Simulation summary

r2SCAN with HSE06 band edges run on SrBi2Nb2O9 [Cmc21], F on O's site, site 4a at 0 0.3 0.46, in the growth that favours it most (remark: further charges may be stable) finished: formation energy with the Fermi level at midgap = -0.68 eV